Computed values

barite (BaO4S), (100) surface, t_film = 8.8 Å by hybrid DFT (HSE06) => average nearest-neighbor distance ⟨dNN⟩ 1.673 angstrom, slab thickness between the outermost nuclei 8.248 angstrom, minimum distance between any two atoms 1.454 angstrom
C3NbTa2 [Cmcm, orthorhombic], (001) surface, t_film = 6.7 Å by DFT (r2SCAN) => average nearest-neighbor distance ⟨dNN⟩ 2.157 angstrom, slab thickness between the outermost nuclei 4.680 angstrom, minimum distance between any two atoms 2.078 angstrom
Cd2SeTe2Zn [Cmc2_1, orthorhombic], (100) surface, t_film = 6.6 Å by hybrid DFT (HSE06) => average nearest-neighbor distance ⟨dNN⟩ 2.634 angstrom, slab thickness between the outermost nuclei 4.605 angstrom, minimum distance between any two atoms 2.569 angstrom
CoV11 [Immm, orthorhombic], (001) surface, t_film = 12.3 Å by DFT (r2SCAN) => average nearest-neighbor distance ⟨dNN⟩ 2.463 angstrom, slab thickness between the outermost nuclei 10.20 angstrom, minimum distance between any two atoms 2.409 angstrom
Ag3AuIn8 [Pm-3m, cubic], (111) surface, t_film = 3.8 Å by DFT (r2SCAN) => average nearest-neighbor distance ⟨dNN⟩ 2.786 angstrom, slab thickness between the outermost nuclei 1.486 angstrom, minimum distance between any two atoms 2.785 angstrom
Ba2CdP2 [Cmc2_1, orthorhombic], (100) surface, t_film = 8.9 Å by DFT (r2SCAN) => average nearest-neighbor distance ⟨dNN⟩ 2.774 angstrom, slab thickness between the outermost nuclei 6.902 angstrom, minimum distance between any two atoms 2.529 angstrom
Ca2CrNbO6 [P2_1/c, monoclinic], (010) surface, t_film = 8.2 Å by hybrid DFT (HSE06) (remark: not the ground state) => average nearest-neighbor distance ⟨dNN⟩ 1.980 angstrom, slab thickness between the outermost nuclei 7.406 angstrom, minimum distance between any two atoms 1.795 angstrom
BrCl3O8U4, isolated sheet by DFT (PBEsol) => average nearest-neighbor distance ⟨dNN⟩ 2.268 angstrom, vertical height h between the lowest and highest atoms 7.286 angstrom, cell length a 7.866 angstrom, unit cell dimension b 8.222 angstrom, mean interatomic distance between bromine and its 3 nearest neighbouring atoms 2.950 angstrom, mean interatomic distance between chlorine and its 3 nearest neighbouring atoms 2.804 angstrom
Al2NY6 [Fm-3m, cubic], (111) surface, t_film = 5.5 Å by DFT (r2SCAN) => average nearest-neighbor distance ⟨dNN⟩ 2.566 angstrom, slab thickness between the outermost nuclei 2.869 angstrom, minimum distance between any two atoms 2.380 angstrom
LaRhGe [I41md], (100) surface, 8.7 Å film by DFT (r2SCAN) => average nearest-neighbor distance ⟨dNN⟩ 2.581 angstrom, slab thickness between the outermost nuclei 6.885 angstrom, minimum distance between any two atoms 2.348 angstrom
FeGeRh2, (100)-oriented film, around 8 Å in thickness, indices relative to the ordered structure's axes, outermost Fe exchanged for Ru by DFT (PBEsol) => average nearest-neighbor distance ⟨dNN⟩ 2.476 angstrom, vertical height h between the lowest and highest atoms 6.378 angstrom, minimum distance d_min from a substitution site to any atom in the rest of the slab 2.492 angstrom
Mg4Sn3Zn [P4/mmm, tetragonal], (110) surface, t_film = 6.8 Å by DFT (r2SCAN) => average nearest-neighbor distance ⟨dNN⟩ 2.966 angstrom, slab thickness between the outermost nuclei 5.004 angstrom, minimum distance between any two atoms 2.746 angstrom
AsNbSe5 [P2_1/m, monoclinic], isolated sheet, 2-layer stack by r2SCAN+D3(BJ) => average nearest-neighbor distance ⟨dNN⟩ 2.502 angstrom, vertical height h between the lowest and highest atoms 15.88 angstrom, average spacing between adjacent layers 8.261 angstrom
In2SbTe [P4/mmm], (110) surface, 12.2 Å film by DFT (r2SCAN) => average nearest-neighbor distance ⟨dNN⟩ 2.989 angstrom, slab thickness between the outermost nuclei 9.790 angstrom, minimum distance between any two atoms 2.943 angstrom
Cu7Pt3 [C2/m, monoclinic], (010) surface, t_film = 5.6 Å by DFT (r2SCAN) => average nearest-neighbor distance ⟨dNN⟩ 2.543 angstrom, slab thickness between the outermost nuclei 3.754 angstrom, minimum distance between any two atoms 2.520 angstrom
FrK2CrO4 [I-42m], (100) surface, 15.9 Å film by DFT (r2SCAN) => average nearest-neighbor distance ⟨dNN⟩ 2.095 angstrom, slab thickness between the outermost nuclei 14.45 angstrom, minimum distance between any two atoms 1.669 angstrom
Ge2STe [P21/m], (100) surface, 5.8 Å film by hybrid DFT (HSE06) => average nearest-neighbor distance ⟨dNN⟩ 2.536 angstrom, slab thickness between the outermost nuclei 3.121 angstrom, minimum distance between any two atoms 2.346 angstrom
CuGaMg4 [C2/c, monoclinic], (001) surface, t_film = 9.5 Å by DFT (r2SCAN) => average nearest-neighbor distance ⟨dNN⟩ 2.635 angstrom, slab thickness between the outermost nuclei 8.645 angstrom, minimum distance between any two atoms 2.451 angstrom
GaTeY2 [Cmcm, orthorhombic], (001) surface, t_film = 10.3 Å by DFT (r2SCAN) => average nearest-neighbor distance ⟨dNN⟩ 2.915 angstrom, slab thickness between the outermost nuclei 8.832 angstrom, minimum distance between any two atoms 2.625 angstrom
FeZn [P4/mmm, tetragonal], (110) surface, t_film = 5.4 Å by DFT (r2SCAN) => average nearest-neighbor distance ⟨dNN⟩ 2.519 angstrom, slab thickness between the outermost nuclei 3.735 angstrom, minimum distance between any two atoms 2.456 angstrom
BaCeN2 [P6_3/mmc, hexagonal], (11-20) surface, t_film = 5.5 Å by hybrid DFT (HSE06) => average nearest-neighbor distance ⟨dNN⟩ 2.279 angstrom, slab thickness between the outermost nuclei 4.913 angstrom, minimum distance between any two atoms 2.150 angstrom
Sc3GeTe2 [Fddd], (010) surface, 8.5 Å film by DFT (r2SCAN) => average nearest-neighbor distance ⟨dNN⟩ 2.744 angstrom, slab thickness between the outermost nuclei 6.200 angstrom, minimum distance between any two atoms 2.626 angstrom
BPt [P-3m1, trigonal], (10-10) surface, t_film = 15.9 Å by DFT (r2SCAN) => average nearest-neighbor distance ⟨dNN⟩ 2.045 angstrom, slab thickness between the outermost nuclei 13.97 angstrom, minimum distance between any two atoms 1.892 angstrom
FeSc5Zn4 [P4/mmm, tetragonal], (110) surface, t_film = 6.8 Å by DFT (PBEsol) => average nearest-neighbor distance ⟨dNN⟩ 2.742 angstrom, slab thickness between the outermost nuclei 4.720 angstrom, minimum distance between any two atoms 2.503 angstrom
CoMoP [Pnma, orthorhombic], (100) surface, t_film = 5.7 Å by DFT (r2SCAN) => average nearest-neighbor distance ⟨dNN⟩ 2.259 angstrom, slab thickness between the outermost nuclei 5.498 angstrom, minimum distance between any two atoms 2.135 angstrom
AsHf6Sb2 [P-62m, hexagonal], (10-10) surface, t_film = 6.5 Å by DFT (r2SCAN) => average nearest-neighbor distance ⟨dNN⟩ 2.779 angstrom, slab thickness between the outermost nuclei 4.580 angstrom, minimum distance between any two atoms 2.700 angstrom
MoNbV2 [P4/mmm, tetragonal], (110) surface, t_film = 4.3 Å by DFT (r2SCAN) => average nearest-neighbor distance ⟨dNN⟩ 2.483 angstrom, slab thickness between the outermost nuclei 2.207 angstrom, minimum distance between any two atoms 2.439 angstrom
Cs2ZnSi [Cmcm], (010) surface, 19.4 Å film by DFT (r2SCAN) => average nearest-neighbor distance ⟨dNN⟩ 3.004 angstrom, slab thickness between the outermost nuclei 20.22 angstrom, minimum distance between any two atoms 2.314 angstrom
SrAu3Si2 [C2/m], (100) surface, 7.3 Å film by DFT (r2SCAN) => average nearest-neighbor distance ⟨dNN⟩ 2.613 angstrom, slab thickness between the outermost nuclei 4.822 angstrom, minimum distance between any two atoms 2.363 angstrom
MoV6 [C2/m, monoclinic], (100) surface, t_film = 17.8 Å by DFT (r2SCAN) => average nearest-neighbor distance ⟨dNN⟩ 2.504 angstrom, slab thickness between the outermost nuclei 16.50 angstrom, minimum distance between any two atoms 2.273 angstrom
orthorhombic BaS3V, (010) surface, t_film = 17.1 Å by DFT (PBEsol) => average nearest-neighbor distance ⟨dNN⟩ 2.434 angstrom, slab thickness between the outermost nuclei 15.34 angstrom, minimum distance between any two atoms 2.185 angstrom
RuPdGa2, (110) film, about 9 Å thick, with Sn for the outermost Ga by DFT (PBEsol) => average nearest-neighbor distance ⟨dNN⟩ 2.576 angstrom, vertical height h between the lowest and highest atoms 7.242 angstrom, minimum distance d_min from a substitution site to any atom in the rest of the slab 2.639 angstrom